DFT results

When Zr₂Ru₅SiB₂ (space group P4/mbm, tetragonal) is calculated with DFT (r2SCAN), the work of adhesion to Cu(111) by r2SCAN is 3.27 J/m² and the wetting ratio with Cu(111) by r2SCAN is 1.042.